{"formula": "MgO", "sg": "Fm-3m", "case": "N on O's site, charge -1", "xc": "DFT (r2SCAN)", "radial distance R of the 6 nearest Mg atoms from N [angstrom]": 2.05, "N–Mg stretching force constant for the 6 nearest Mg neighbors [eV/Å²]": 4.7}